AlPO4 (space group I-4), +2.4% uniaxial strain along [110] by PBEsol → average electron effective mass 0.57 m_e
KO₃Br (space group R3m, no. 160), biaxially strained by -2% in the (0001) plane by GLLB-SC → average electron effective mass 0.99 m_e
Si₃Ge₃N₈ (space group Pm, no. 6), (001) plane strained biaxially by -2.25%, remaining dimensions unchanged by PBE → average electron effective mass 0.49 m_e
HfZrSn₂S₈ (space group P3m1, no. 156), biaxially strained by +1.6% in the (0001) plane by PBE+D3(BJ) → average electron effective mass 0.65 m_e
CsRbTeI₆ (space group F4̄3m, no. 216), +3% uniaxial deformation along [001] by PBE → average electron effective mass 0.32 m_e
Y₂CdSe₄ (space group P3m1, no. 156) by PBE (remark: doubtful) → average electron effective mass 0.82 m_e
SBr (space group Aea2, no. 41) by LDA (remark: doubtful: it relaxed to a cell whose proportions differ from the given one's by over 8%) → average electron effective mass 1.49 m_e
fluorite-type BaCl₂, +1% uniaxial deformation along [001] by PBEsol (remark: doubtful) → average electron effective mass 0.89 m_e
ScAlN₂ (space group Cm, no. 8) by LAK → average electron effective mass 1.08 m_e
Ba2YInSe5 (space group Cmc21), -0.5% biaxial strain in the (001) plane by PBEsol → average electron effective mass 0.20 m_e
InGaAlP3 (space group Cm), -3% uniaxial strain along [010] by RPBE (remark: doubtful) → average electron effective mass 0.35 m_e
Sr₃ZrTi₂O₉ (space group P3̄m1, no. 164) by mBJ → average electron effective mass 0.79 m_e
MgZnSe₂ (space group Cm, no. 8), -2.4% uniaxial deformation along [001] by PBE → average electron effective mass 0.15 m_e
3R-GaSe, biaxially strained by +2% in the (0001) plane by r2SCAN+D3(BJ) → average electron effective mass 0.13 m_e; vs experiment: unstrained GaSe (phase not stated): electron mass 0.3 m_e (along c, direct-gap conduction band minimum)
SnGeSe₂, ultrathin sheet by rev-vdW-DF2 → average electron effective mass 0.28 m_e
Ca₄SnPbO₈ (space group P2/m, no. 10), biaxially strained by -1% in the (100) plane by PBE → average electron effective mass 0.43 m_e